Computed values

We ran r2SCAN on an O atom (bonded to 3 In and 1 Ga at 2.06 to 2.37 Å) in a-InGaZnO (In:Ga:Zn = 1:2:1) (defect-free, quenched sample 4) (remark: such values missed their lab check; a learned potential made the glass) and found that its C_Q (e²qQ/h) of ¹⁷O is -2.98 MHz and its EFG asymmetry parameter η is 0.88.
When magnesium incorporated on the cerium sublattice (MgCe) in fluorite CeO₂ is calculated with r2SCAN (remark: this charge state isn't settled), the d_min(Mg–O), q = +4 is 2.03 Å, the Mg dopant offset from the lattice site at q = +4 is 0.57 Å, the d_min(Mg–O), q = +3 is 2.05 Å, the Mg dopant offset from the lattice site at q = +3 is 0.48 Å, the d_min(Mg–O), q = +1 is 2.03 Å and the Mg dopant offset from the lattice site at q = +1 is 0.56 Å.
When a free-standing (100) film of 6 cation layers cut from monoclinic (P21/c) Hf0.5Zr0.5O2 (Hf and Zr in alternate planes, with 2 NH3 taken up on each face per 27 Å² cell) is calculated with r2SCAN+rVV10 (remark: not checked against measurements), the mean d(M–NH₃) for surface NH₃ bonded to 1 cation is 2.35 Å, the mean Bader charge of surface μ_1-NH₃ is 0.04 e, the average surface M–O_2c bond length is 2.04 Å, the average Bader charge of surface O_2c is -1.29 e, the average surface M–O_4c bond length is 2.23 Å and the average Bader charge of surface O_4c is -1.36 e.
We ran PBE0-D3(BJ) on the gas-phase reaction SeH → Se + H and found that its length of the Se-H bond to the dissociating ligand before dissociation is 1.468 Å, its Σ(Wiberg-Mayer bond orders) to the leaving ligand is 0.99, its relaxed force constant of the cleaved bond, before cleavage is 346 N/m, its total Bader charge of the departing ligand in the reactant complex is -0.09 e and its electronic bond dissociation energy without fragment relaxation is 322 kJ mol⁻¹.
We ran B3LYP-D4/C-PCM with no outer waters on [Y(NO₃)(H₂O)₇]²⁺ in aqueous solution (capped square antiprismatic, singlet, ligand bound by 2 O; ligand, in any protonation state: nitrate) and found that its length of the O–H bond to the most positive H atom is 0.971 Å, its zero-point vibrational energy is 486.6 kJ mol⁻¹ and its number of atoms directly bonded to the yttrium atom is 9.
We ran RPBE//r2SCAN+rVV10 on the reaction 1/2 H2(g) → H(surface) on reconstructed, initially clean β-Ga₂O₃(010) surface with 2.9 adsorbed H atoms per nm² (1.37 nm² cell) (remark: not checked against measurements; a rebuilt layer, which a real surface needn't reach) and found that its avg. reaction energy, zero to current coverage is -0.43 eV.
We ran LAK + Boltzmann transport with a constant relaxation time on Mg2Ir5GeB2 (P4/mbm) (r2SCAN structure) (remark: the same calculation in r2SCAN missed its lab check on Hall coefficients for a constant mean free path; a component's sign depends on the scattering that is assumed; so anisotropic that a polycrystal's value can lie far from the mean) and found that its ordinary low-field Hall coefficient R_H for B ∥ a at 295 K (negative for electrons) is 2.86 ×10⁻¹⁰ m³/C, its ordinary part of the weak-field Hall coefficient at 295 K for H//c (R_H < 0 if electron-like) is 7.67 ×10⁻¹⁰ m³/C and its low-field ordinary Hall constant at 295 K, averaged over field directions (positive if hole-like) is 4.46 ×10⁻¹⁰ m³/C.
When pseudomorphic Ta on Rh(111) (3 monolayers) is calculated with r2SCAN+rVV10 (remark: the slab's magnetism may be an artefact), the electronic work function (EWF) is 5.62 eV, the min. distance, first deposited layer to substrate rhodium atoms is 2.73 Å, the first-layer Bader charge per atom is 0.40 e, the surface-layer spin moment per atom, magnitude, from Hirshfeld analysis is 0.00 Bohr magnetons and the d-band center of the top layer relative to the Fermi level is 0.98 eV.
When the reaction [C4H9S]* + HfI4 → I* + [C4H9S]HfI3 at a full inhibitor layer of butanethiol (bound by BuSH + OH* → C4H9S* + H2O; 3.3 per nm²), less one molecule per cell, on amorphous HfO₂ with 6.7 OH/nm² (1.19 nm² cell) is calculated with r2SCAN+rVV10 (remark: not checked against measurements; in the adsorbed product the ligand only bridges to the surface; one patch of a glass that a learned potential made), the energy of the adsorbed products relative to the separated reactants is -1.50 eV.
We ran HISS on zinc incorporated on the silicon sublattice (ZnSi) in low quartz (SiO₂) (net spin 2 μB at charge +2 and 1 μB at charge +1) (remark: it has rearranged away from the named sites; the same atoms are lower as another defect; the spin is unsure; such values missed their lab check) and found that its relaxation energy in charge state +2, from the equilibrium geometry of charge state +1 is 1.44 eV, its mean number of phonons emitted (Huang–Rhys factor) on relaxing in charge state +2 from the charge +1 geometry is 56, its energy of the effective phonon mode at charge +2, 1D configuration coordinate for the +2/+1 transition is 21 meV, its relaxation energy in charge state +1, from the equilibrium geometry of charge state +2 is 1.76 eV, its mean number of phonons emitted (Huang–Rhys factor) on relaxing in charge state +1 from the charge +2 geometry is 63 and its energy of the effective phonon mode at charge +1, 1D configuration coordinate for the +2/+1 transition is 23 meV.
When Cu(hfac)2 adsorbed on Al-terminated θ-CuAl2(001) precovered with 1.1 hfac per nm² (1.83 nm² cell, hfac: hexafluoroacetylacetonate) is calculated with rev-vdW-DF2 (remark: this method missed its lab check on clean surfaces; the surface itself rearranges; the layer rearranges into a higher form than its reference, and a lower one may exist), the surface binding energy of the adsorbate, E_b (negative if bound) is -5.66 eV.
When an O atom (bonded to 2 In and 1 Zn; 3.43 Å from the defect) at interstitial H (charge +1; as a hydroxyl; nearest metals In at 2.6 Å, Zn at 2.6 Å, In at 2.6 Å, Ga at 2.7 Å and Zn at 2.9 Å) in amorphous InGaZnO₄ quenched at 3 K/ps is calculated with LAK on r2SCAN geometries (remark: such values missed their lab check; a learned potential made the glass; includes a lasting rearrangement of the glass), the C_Q (e²qQ/h) of ¹⁷O is 4.31 MHz.
We ran r2SCAN ΔSCF on r2SCAN+rVV10 geometries on a C atom (bonded to 3 H and C; one of 2 alike) of intact adsorbed acetone on CoSi₂(111) (bare, Si-Co-Si termination) (coverage 0.91 per nm²) (remark: its lab check passed, but had no case like this; a bond of the surface opens) and found that its C 1s core-level binding energy (CLBE, Fermi-level reference, aligned to one measured peak) is 284.13 eV.
When the reaction Cl(surface) + HF(g) → F(surface) + HCl(g) on Si₀.₅Ge₀.₅(100)-(2×1) with one Cl per dimer atom, after substituting F for 1.6 Cl per nm² (1.23 nm² cell) is calculated with (RPA+rSE)@PBEsol//r2SCAN+rVV10 (remark: r2SCAN+rVV10 missed its lab check on metals; one random arrangement of the alloy), the avg. reaction energy, zero to current coverage is -0.24 eV.
When an O atom (bonded to 3 In and 1 Zn; 3.71 Å from the defect) at an O vacancy (charge +2; the missing O was bonded to 4 In; nearest metals In at 2.4 Å, In at 2.4 Å, In at 2.5 Å, In at 2.7 Å and Zn at 3.0 Å) in amorphous In-Zn oxide (In:Zn = 1:2) is calculated with LAK on r2SCAN geometries (remark: such values missed their lab check; a learned potential made the glass; the structure isn't a minimum in HSE06), the C_Q (e²qQ/h) of ¹⁷O is 2.51 MHz.
When aluminum interstitial in amorphous InGaZnO₄ (Fermi level at mid-gap) is calculated with r2SCAN+rVV10 on r2SCAN geometries (remark: not checked against measurements; a learned potential made the glass), the preferred charge state is 3 e.